amorphous InZnO_x (In/Zn = 5/1), O atom (bonded to 4 In; 3.28 Å from the defect) at an O vacancy (charge 0; the missing O was bonded to 1 In and 2 Zn; nearest metals In at 1.7 Å, Zn at 1.7 Å, Zn at 2.6 Å, In at 3.5 Å and In at 3.6 Å) by LAK on r2SCAN geometries (remark: such values missed their lab check; a learned potential made the glass) -> ¹⁷O quadrupolar coupling constant C_Q -2.17 MHz
a-InGaZnO4 obtained at a quenching rate of 3 K ps⁻¹, O atom (neighbours Ga at 1.92 Å (which has 5 O), Zn at 1.97 Å (3 O), In at 2.30 Å (5 O), In at 2.37 Å (6 O); 3.67 Å from the defect) at an O vacancy (charge +2; the missing O was bonded to 1 In, 1 Ga and 1 Zn; nearest metals Zn at 2.3 Å, Zn at 2.8 Å, Ga at 3.0 Å, Ga at 3.0 Å and In at 3.2 Å) by LAK on r2SCAN geometries (remark: such values missed their lab check; a learned potential made the glass) -> ¹⁷O quadrupolar coupling constant C_Q 2.20 MHz, EFG asymmetry parameter η 0.54
the gas-phase dissociative ionization e⁻ + RuF2(CO)4 → RuF(CO)4⁺ + F + 2 e⁻ by B2GP-PLYP-D3(BJ)//ωB97X-D3(BJ) (remark: not checked against measurements) -> thermodynamic threshold (T = 0 K) 11.47 eV
a-SiO2 (4.1 OH/nm²), tricarbonyl(trimethylenemethane)ruthenium adsorbed on a full inhibitor layer of trimethoxy(propyl)silane (bound by Si(nPr)(OMe)3 + H* → SiC5H13O2* + CH4O; 2.8 per nm²), in-plane cell area 1.45 nm² by r2SCAN+rVV10 (remark: not checked against measurements; one patch of a glass that a learned potential made; the slab has a lower form) -> energy of molecular adsorption, with negative values meaning bound -0.45 eV
the reaction H2O* + O* → 2 OH* on W(110) by rev-vdW-DF2 (remark: not checked against measurements) -> ΔEr (each adsorbed species calculated separately) -0.03 eV
free-standing HfO2 slab (parent phase: monoclinic P21/c, orientation: (-101), cation layers: 8), after adsorption of 3 HF per 35 Å² on each of the two surfaces by r2SCAN on r2SCAN+rVV10 geometries (remark: not checked against measurements; sensitive to the arrangement of H) -> absolute difference in E_vac between the top and bottom surfaces 0.00 eV
IrAl (space group Pm-3m, #221), freestanding 1.06 nm thick membrane with (110) surface orientation, made, 5 atomic layers thick, top surface covered by an ordered chlorine overlayer at 7.9 atoms nm⁻² by PBEsol on rescaled r2SCAN geometries (remark: not checked against measurements; the adsorbed atoms are so close that they probably repel and overlap) -> E_ads per Cl atom (vs. ½ Cl2, negative = exothermic, ZPE excluded) -1.76 eV
pristine TiN(100), bis(ethylcyclopentadienyl)ruthenium adsorbed on a full inhibitor layer of 1,3-dimethylimidazol-2-ylidene (bound by IMe → C5H7N2* + ½ H2; 3.4 per nm²), less one molecule per cell,, at a gas pressure of 10 Pa, in a 1.78 nm² simulation cell by transition-state theory on r2SCAN+rVV10 (remark: not checked against measurements; with estimated vibrations) -> log10(θ) at adsorption-desorption equilibrium for the intact molecule, 250 °C, reactions ignored -5.8
diamond cubic Si (space group Fd-3m), vacancy of Si next to interstitial O, charge -1, spin 1/2, about C2v symmetry, nucleus: Si with 4 Si at 2.36 to 2.38 Å, 2.38 Å from the atom with the most spin, mean of 2 alike by HSE06 (remark: rough, as it's sensitive to the k-mesh; the isotropic part lacks core polarization) -> isotropic ²⁹Si hyperfine parameter A_iso -27.2 MHz, anisotropic HF interaction constant b for ²⁹Si (defined by A∥ = a + 2b) -4.30 MHz
near-interfacial O_i defect in a SiO2/Si3N4 stack, site in a-Si3N4 at 3.2 Å from interface no. 1, coordinated by 2 Si in the 0 state and by 2 Si in the -2 state by HSE06 (remark: one site in one model) -> net spin magnetic moment in charge state -1 1 Bohr magnetons, closest-neighbor bond length of the O atom, to Si, charge state -1 1.619 Å, IAO charge of the O atom, charge state -1 -0.88 e, Hirshfeld spin moment of the N atom carrying the most spin, charge state -1 0.72 Bohr magnetons
hexagonal close-packed metallic lead, (0001) single crystal, in-plane transport perpendicular to [11-20], fully diffuse surface scattering (p = 0) by r2SCAN + a Boltzmann size-effect model (remark: not checked against measurements; the phonons aren't converged; the lattice has imaginary phonons at 295 K in one or more functionals) -> resistivity of a 5 nm wide square wire at 295 K 43.5 μΩ-cm, resistivity of a 10 nm wide square wire at 295 K 35.3 μΩ-cm, resistivity of a 20 nm wide square wire at 295 K 31.3 μΩ-cm
elementary step Si3H8* → SiH3SiHSiH3* + H* at the Co/Si-terminated (100) surface of CoSi by harmonic transition-state theory on RPBE//rev-vdW-DF2 (remark: an adsorbate has partly split; it probably has a faster way to split; no saddle was found on the path) -> log10 of the forward rate constant in s⁻¹ at 200 °C 10.8, log10 of the forward rate constant in s⁻¹ at 300 °C 11.4, log10 of the forward rate constant in s⁻¹ at 400 °C 11.8
bare (0001) face of ruthenium, reaction HfCl4 → HfCl3* + Cl* at a full inhibitor layer of hexafluoroacetylacetone (enol) (bound by Hhfac → C5HO2F6* + ½ H2; 2.5 per nm²), in-plane cell area 1.57 nm² by rev-vdW-DF2//r2SCAN+rVV10 (remark: not checked against measurements; the inhibitors move aside, over an unknown barrier) -> final-state energy with products adsorbed, relative to reactants at infinite separation -0.28 eV
monoclinic ZrO2 (space group P21/c), F on O's site next to interstitial H, in its lowest form at each charge by HSE06 (remark: the pair may not be bound; it may have changed its form; not checked against measurements) -> CTL (+2/0) referenced to the valence band edge, -2% in-plane biaxial strain on (001) 3.808 eV
adsorbate-free Rh (111) facet, O atom (bonded to C, and to 2 Rh of the surface) of intact adsorbed acetone, adsorbate coverage of 1.01 per nm² by r2SCAN+rVV10 -> O–C bond length 1.39 Å, O–Rh bond length to the surface 2.14 Å, z − z(top heavy atom of the adsorbate-free surface) 1.7 Å
cyclo-CCCH2CH2CHCCH2CH adsorbed on Ir(211) by r2SCAN+rVV10//rev-vdW-DF2 (remark: the same calculation in rev-vdW-DF2 missed its lab check) -> formation energy relative to CH4(g) and H2(g) 6.77 eV
amorphous-phase In2O3, O atom (neighbours In at 2.08 Å (which has 5 O), In at 2.13 Å (5 O), In at 2.38 Å (6 O), In at 2.64 Å (6 O); 3.89 Å from the defect) at an O vacancy (charge 0; the missing O was bonded to 4 In; nearest metals In at 1.8 Å, In at 2.2 Å, In at 2.9 Å, In at 3.0 Å and In at 3.1 Å) by LAK on r2SCAN geometries (remark: such values missed their lab check; a learned potential made the glass; it may ionize in a larger cell; includes a lasting rearrangement of the glass; the sign means little, as η is near 1) -> ¹⁷O quadrupolar coupling constant C_Q -3.95 MHz, EFG asymmetry parameter η 0.90
initially bare Ge(100), with buckled dimers (p(2×2)), after adsorbing 4.7 F per nm², reaction F(g) → F(surface), 1.28 nm² cell by rev-vdW-DF2//r2SCAN+rVV10 (remark: r2SCAN+rVV10 missed its lab check on metals) -> mean ΔE_rxn from zero up to this coverage -4.65 eV
GaN (gallium(III) nitride), As-on-N substitution (As_N), defect charge +1, spin moment 1 μB, 1×10²⁰ defects per cm³, phonon-electron scattering not included by PBEsol (partly with r2SCAN force constants) + T-matrix and Boltzmann transport (remark: the same calculation in r2SCAN missed its lab check on dopants that give free carriers; the defect's scattering is probably a little low; leaves out scattering by the defect's spin or reorientation; rough, as its electronic state depends on the k-points; sensitive to a small gap between the defect's levels) -> average phonon-defect relaxation rate 1/τ at 1 THz, force-constant change only 0.25 ns⁻¹, average phonon-defect relaxation rate 1/τ at 1.5 THz, force-constant change only 1.4 ns⁻¹, average phonon-defect relaxation rate 1/τ at 2 THz, force-constant change only 5.0 ns⁻¹, average phonon-defect relaxation rate 1/τ at 3 THz, force-constant change only 44 ns⁻¹, average phonon-defect relaxation rate 1/τ at 4 THz, force-constant change only 120 ns⁻¹, average phonon-defect relaxation rate 1/τ at 6 THz, force-constant change only 69 ns⁻¹
F-loss channel forming SnH3⁻ in DEA to gaseous SnH3F by PBE0-D3(BJ)//ωB97X-D3(BJ) (remark: not checked against measurements) -> thermodynamic threshold (T = 0 K) 3.04 eV
amorphous In-Ga-Zn oxide (In:Ga:Zn = 4:1:1), In atom (neighbours O at 2.07, 2.08, 2.10, 2.18, 2.29 and 2.54 Å; nearest metal Zn at 3.06 Å; 4.94 Å from the defect) at an O vacancy (charge +1; the missing O was bonded to 1 In, 1 Ga and 2 Zn; nearest metals Ga at 1.8 Å, In at 2.3 Å, Zn at 2.3 Å, Zn at 2.5 Å and Zn at 3.4 Å) by HSE06 on r2SCAN geometries (remark: not checked against measurements; a learned potential made the glass; it may ionize in a larger cell; this method's Ga and In couplings were 30 to 70% too small in two measured radicals; the isotropic part lacks core polarization; this form is never the stable one in HSE06) -> Fermi contact term for ¹¹⁵In 151 MHz, smallest-magnitude principal value of the ¹¹⁵In hyperfine tensor 146 MHz, second-strongest principal hyperfine coupling to the indium-115 nucleus 146 MHz, principal hyperfine parameter Aii of ¹¹⁵In (largest in magnitude) 161 MHz
pristine Ru(0001) compared to a-HfO2 with a surface OH density of 6.7 per nm², initial uptake of tetrakis(tert-butoxo)hafnium after the inhibitor 3-hexyne (100 Pa; a full layer wherever it stays), p_precursor = 10 Pa by transition-state theory on r2SCAN+rVV10 (no better than guessing on published processes) (remark: this method missed its lab check on sticking probabilities; first steps on ideal surfaces, not a film's selectivity; one patch of a glass that a learned potential made; this approach missed its lab check on selectivity; uptake on Ru(0001) is rough) -> log10 of the Ru(0001)/HfO2 uptake rate ratio at 150 °C -24.3, log10 of the Ru(0001)/HfO2 uptake rate ratio at 250 °C -21.5, log10 of the Ru(0001)/HfO2 uptake rate ratio at 350 °C -19.6
thermally activated (plasma-free) ALD of NbSi2 on NbSi2(10-12) with Si termination, half-cycles in the order NbBr5, SiH3N(CH3)2, doses: 10 Pa for 2 s then 100 Pa for 10 s, with 5 s purges by a mean-field microkinetic model on RPBE//rev-vdW-DF2 (worse than guessing on published processes) (remark: this model missed its lab check; some by-products' volatility is assumed; saturation is unsure, as dense layers rebuild the surface; no growth of NbSi2; that may be false, as this functional puts deposition too far uphill; not yet steady) -> net Nb loading per cycle at T = 100 °C -0.045 atoms/nm², net Si loading per cycle at T = 100 °C -0.091 atoms/nm²
the gas-phase reaction Rh(Me-amd)(cod) → Rh(Me-amd) + cod, Me-amd: N,N'-dimethylacetamidinato, cod: 1,5-cyclooctadiene by a collision-limit estimate on ωB97M-V//PBE0-D3(BJ) (remark: not checked against measurements; unsure, as CCSD(T) disagrees; a ground state's spin is unsure) -> log10 of the upper-bound first-order rate constant (s⁻¹) in the high-pressure limit at 200 °C -17.2, log10 of the upper-bound first-order rate constant (s⁻¹) in the high-pressure limit at 300 °C -10.5, log10 of the upper-bound first-order rate constant (s⁻¹) in the high-pressure limit at 400 °C -5.9
gas-phase dissociation TeMeCl⁺ → TeCl + CH3⁺ by ωB97M-V//ωB97X-D3(BJ) (remark: not checked against measurements) -> E_diss at 0 K 3.63 eV
the gas-phase dissociation GaMe2(OEt) → GaMe2 + OEt by r2SCAN-D4//ωB97X-D3(BJ) (remark: not checked against measurements; a structure keeps a stray imaginary mode) -> dissociation energy at 0 K 3.83 eV
Mo (molybdenum) (space group Im-3m, #229), freestanding 1.1 nm thick membrane with (100) surface orientation, made, slab of 7 atomic layers, ordered F adlayer (10.1 atoms/nm²) on the top surface, 300 K, transport along [011] by PBEsol on rescaled r2SCAN geometries (remark: not checked against measurements) -> width-normalized ballistic conductance at ΔEF = -0.2 eV 12.4 G₀/nm, width-normalized ballistic conductance at ΔEF = -0.1 eV 12.1 G₀/nm, width-normalized ballistic conductance at ΔEF = +0.1 eV 12.5 G₀/nm, width-normalized ballistic conductance at ΔEF = +0.2 eV 12.7 G₀/nm
wurtzite cadmium selenide (space group P63mc, #186), Zr-on-Cd substitution (Zr_Cd) by DD-RSH-CAM (remark: a further charge may be stable) -> most positive stable charge 2 e, lowest thermodynamically stable charge state 0.00 e
amorphous InGaZnO_x (In/Ga/Zn molar ratio 1/2/1), O atom (neighbours Ga at 1.86 Å (which has 4 O), In at 2.16 Å (6 O), In at 2.17 Å (6 O)), sample 3, generated by quenching, no defect introduced, smeared by 1 eV, energy axis anchored to the peak position measured for ZnO by r2SCAN with half a core hole (remark: such values missed their lab check; a learned potential made the glass) -> E_onset (O K-edge, σ = 0.25 Mb) 532.01 eV, O K-edge XAS intensity-weighted average energy (IWAE, 528–548 eV) 538.77 eV, O K-edge XAS peak position (1st of 2 peaks) 534.9 eV, O K-edge NEXAFS peak energy (2nd peak out of 2) 539.4 eV
Ti(C2H5)F3(ads) → Ti(C2H4)F3(ads) + H(ads) on Al-terminated Al3Ti(110) by harmonic transition-state theory on r2SCAN+rVV10//rev-vdW-DF2 (remark: the same calculation in rev-vdW-DF2 missed its lab check on barriers; the barrier may be too low, as DFT didn't follow the whole path) -> log10 of the forward rate constant in s⁻¹ at 200 °C 6.0, log10 of the forward rate constant in s⁻¹ at 300 °C 7.2, log10 of the forward rate constant in s⁻¹ at 400 °C 8.1, log10 of the backward rate constant in site⁻¹ s⁻¹ at 300 °C and unit coverages 10.6
polar orthorhombic (Pca21) ZrO2 with Ni on 6.25% of the cation sites and compensating vacancies on 3.12% of the O sites, stress-free, one quasi-random Zr30Ni2O62 cell, single domain, axis 1 the long one and 3 along the polarization as counted from fluorite by r2SCAN+rVV10 (remark: not checked against measurements) -> d33 piezoelectric coefficient -1.0 pm/V, d31 piezoelectric coefficient 1.4 pm/V, d32 piezoelectric coefficient -3.9 pm/V, d15 piezoelectric coefficient 0.3 pm/V, d24 piezoelectric coefficient 12.7 pm/V, clamped-film piezoelectric coefficient d33,f along c -1.98 pm/V
isolated Ca⁰–Os⁰ atom pair, lowest electronic state found, classical scattering, repulsive part of the potential, vs. center-of-mass energy by scalar-relativistic MP2 (remark: not checked against measurements; less sure, as one determinant describes the pair poorly; far from CCSD(T), as second order isn't enough) -> diffusion cross-section Q⁽¹⁾ at E = 100 eV 4.07 Å², diffusion cross-section Q⁽¹⁾ at E = 300 eV 2.63 Å²